Simulation summary

Within rev-vdW-DF2, OH/Ir(100) (periodic surface cell of 1.19 square nanometres) (remark: at best metastable in rev-vdW-DF2) is found to have a WF at 15.1 per nm² of 5.29 eV and a mean atoms-in-molecules (Bader) net charge per adsorbate at 15.1 per square nanometre of -0.39 e.